{"formula": "amorphous GaZnO_x (Ga/Zn = 1/5)", "case": "Zn atom (bonded to 4 O at 1.90 to 2.02 Å), defect-free, melt-quenched sample 6", "xc": "r2SCAN meta-GGA", "remark": "such values missed their lab check; a learned potential made the glass", "⁶⁷Zn C_Q [MHz]": 18.0, "EFG asymmetry parameter η": 0.68}
{"formula": "gas-phase ion-pair formation e⁻ + ZnH(NMe2) → ZnH⁻ + NMe2⁺ (rearranged) + e⁻", "xc": "B2GP-PLYP-D3(BJ)//ωB97X-D3(BJ)", "remark": "not checked against measurements", "thermochemical threshold at 0 K [eV]": 8.02}
{"formula": "the aqueous oxidation of the Si-Si bond of SiF3-Si(OH)3 (a cluster model of silicon) by peracetic acid", "case": "3 further explicit waters, etchant at 1 mol/L, multistep oxidation", "xc": "PBE0-D3(BJ)/SMD//B3LYP-D4", "remark": "this method missed its lab check; the change with temperature is unreliable", "log10 of the Eyring rate constant per bond (s⁻¹) at 80 °C and 1 M etchant": 7.8}
{"formula": "2+/1+ couple of [Cu(C6H15NO3)(H2O)] in water", "case": "ligand, in any protonation state: triethanolamine", "xc": "ωB97M-V/C-PCM//B3LYP-D4 with no outer waters and a literature proton hydration energy", "remark": "the same calculation in ωB97M-V/SMD missed its lab check; a structure keeps a stray imaginary mode", "standard reduction potential on the SHE scale [V]": 0.65}
{"formula": "additional nickel atom in the amorphous GeO2 matrix", "case": "Fermi level at the middle of the band gap", "xc": "DD-PBE0 on r2SCAN geometries", "remark": "not checked against measurements; a learned potential made the glass", "preferred charge state [e]": 2}
{"formula": "otherwise clean GaAs(110)", "case": "reaction Al(CH3)2* → AlCH3* + CH3(g) (desorption of a radical) at a surface As atom, 1.35 nm² cell", "xc": "rev-vdW-DF2//r2SCAN+rVV10", "remark": "not checked against measurements", "desorption energy, ΔE_des [eV]": 2.98}
{"formula": "ordered In0.125Al0.875N", "sg": "Cm, monoclinic", "case": "Ce-on-In substitution, ordered structure, atoms exchanged with the bulk elements", "xc": "rev-vdW-DF2 with HSE06 band edges", "remark": "not checked against measurements", "midgap formation energy [eV]": -0.94, "most stable charge state with the Fermi level at midgap [e]": 1}
{"formula": "Si0.5Ge0.5(100) surface with OH on the Si atom and H on the Ge atom of every dimer, on alternating sides of the dimer row", "case": "etch step (*Ge)2(*GeH)Si(OH) + HF(g) + H2O(g) → (*Ge)2SiF(OH) + *GeH2 + H2O(g) (HF breaking the Si-Ge dimer bond, with H2O as the proton's relay), Si center, neighbors before reaction O (1.66 Å), Ge (2.39 Å), Ge (2.39 Å) and Ge (2.46 Å), scission of the 2.46 Å bond, 1.22 nm² cell", "xc": "r2SCAN+rVV10", "remark": "this method missed its lab check on barriers; one random arrangement of the alloy", "activation energy from the adsorbed state [eV]": 0.82, "E_TS (relative to separated reactants) [eV]": -0.48, "E_a,rev (from an intermediate) [eV]": 1.56, "ΔE_overall (maximum of later-state minus earlier-state energy, incl. desorption) [eV]": 0.82}
{"formula": "corundum (alumina)", "case": "pair made of a Zn-on-Al substitution and a Ga-on-Al substitution, in the q = -1 charge state", "xc": "r2SCAN meta-GGA", "remark": "such values missed their lab check", "initial-state O 1s BE shift vs. pristine bulk (one atom at 3.0 Å from the defect center, lower-valued of 2 distinct environments there) [eV]": -0.92, "initial-state chemical shift of the oxygen 1s binding energy, referenced to the perfect lattice, for the atom with the higher value of 2 distinct kinds lying 3.0 Å from the centre of the defect [eV]": -0.52, "initial-state O 1s BE shift vs. pristine bulk (one atom at 3.2 Å from the defect center, lower-valued of 2 distinct environments there) [eV]": -0.66, "initial-state chemical shift of the oxygen 1s binding energy, referenced to the perfect lattice, for the atom with the higher value of 2 distinct kinds lying 3.2 Å from the centre of the defect [eV]": -0.15}
{"formula": "H2O* → OH* + H* on Mo(321) already carrying 3.0 × 10¹⁴ (CH3)3CN/cm²", "case": "surface cell area 1.67 nm²", "xc": "rev-vdW-DF2", "remark": "this method missed its lab check on clean surfaces' barriers; the layer rearranges into a lower form than its reference; the layer has a lower arrangement that the search missed; counts from the reactant's rearranged layer; the top may be too high, as its layer is in a higher form than the reactant's; the search may have missed a lower arrangement of the layer", "reaction barrier measured from the adsorbed reactant [eV]": 0.37}
{"formula": "V_N defect in the interface region of a-Al2O3 on a-Si3N4", "case": "d = 4.1 Å from interface 2 into a-Si3N4, local coordination 2 × Si", "xc": "r2SCAN meta-GGA", "remark": "one site in one model; the same calculation in HSE06 missed its lab check", "effective electron correlation energy, U_eff, of the defect in charge state 0 [eV]": 0.32}
{"formula": "antiparallel bilayer of GaSe-type AlS on GaS midway between AbbA BaaB and AbbA CbbC stacking", "case": "anion positions in capital letters, lowest plane first, strained to remove the lattice mismatch", "xc": "rev-vdW-DF2", "remark": "not checked against measurements", "ΔE w.r.t. AbbA BaaB stacking [meV per unit cell]": 12.81, "interlayer distance between facing atomic planes [Å]": 3.267, "electrostatic potential step Δφ across the slab (vacuum above minus below) [mV]": 25.9}
{"formula": "cyclo[CH(SiH3)CHCHCHCH] adsorbed on Si/Ti-terminated Ti5Si3(0001)", "xc": "optB88-vdW//rev-vdW-DF2", "remark": "the same calculation in rev-vdW-DF2 missed its lab check on binding energies; the program warned about an electronic state; some starts fell apart, so it may be short-lived", "ΔG_ads (harmonic approximation, 200 °C, 10 Pa) [eV]": -1.21, "ΔG_ads (harmonic approximation, 300 °C, 10 Pa) [eV]": -0.93, "ΔG_ads (harmonic approximation, 400 °C, 10 Pa) [eV]": -0.65}
{"formula": "reaction Hf(CH3)2Cp2* → Hf(CH2)(CH3)Cp2* + H* on Hf/N-terminated HfN(100)", "xc": "rev-vdW-DF2", "remark": "the barrier may be too low, as DFT didn't follow the whole path", "transition-state C–H bond length for the bond being broken [Å]": 1.61, "absolute value of the transition-state imaginary frequency, frozen slab [cm⁻¹]": 1003, "net Bader charge of the adsorbate at the transition state [e]": -0.30, "ZPVE correction to the forward barrier height [eV]": -0.12}
{"formula": "rhombohedral perovskite lanthanum aluminate", "case": "pair made of a missing Al atom and a N-on-O substitution, charge +2, C1 symmetry, atom: the defect's N, with 2 O and 3 La as neighbours", "xc": "r2SCAN meta-GGA", "Einstein wavenumber ν̃_E in the stiffest direction with the remaining atoms held fixed [cm⁻¹]": 974, "ν̃_E (intermediate-stiffness axis, all other atoms fixed) [cm⁻¹]": 952, "single-atom vibrational frequency in the softest direction with all other atoms frozen [cm⁻¹]": 393}
{"formula": "ordered Ga0.25Al0.75P", "sg": "P-43m, cubic", "case": "Cl-on-P substitution, ordered alloy, under the most favorable growth conditions for the defect, Δμ_Cl = -2.23 eV and Δμ_P = -1.05 eV relative to the elemental phases", "xc": "r2SCAN with HSE06 band edges", "remark": "not checked against measurements", "formation energy E_f of the defect with charge +2 for a Fermi level at the top of the valence band [eV]": -0.40, "formation energy E_f of the defect with charge +1 for a Fermi level at the top of the valence band [eV]": 1.40, "formation energy E_f of the defect with charge 0 for a Fermi level at the top of the valence band [eV]": 3.30, "midgap formation energy [eV]": 1.91}